First-principles data

- Mn-Co-Pt compound MnCo6Pt (P4/mmm), zinc at the cobalt position (next to 8 Co and 4 Mn), 16.7% Zn: r2SCAN D(E) averaged from about 0.4 eV below to about 0.4 eV above E_F 0.699 states/eV per atom, spin polarisation near the Fermi level -71.20 %, total magnetization of the cell 13.17 μ_B, largest single-site spin moment (m_max) 3.489 μ_B